Simulation summary

Q: What does r2SCAN+rVV10 give for a surface Si atom (bonded to 4 O, and to N of the adsorbate; 1.0 Å below the adsorbate-free surface's top heavy atom) beside intact adsorbed Zr(NMe2)4 on dried a-SiO2 with strained, exposed Si atoms and 1.4 free OH groups per nm² (adsorption density 0.69 nm⁻²) (remark: one small patch, and a learned potential made the glass; the surface is metastable, as it has a lower form)?
A: The smallest bonded Si–O distance is 1.67 Å, the longest Si–O bond is 1.79 Å and the d(Si–N_ads) is 1.87 Å.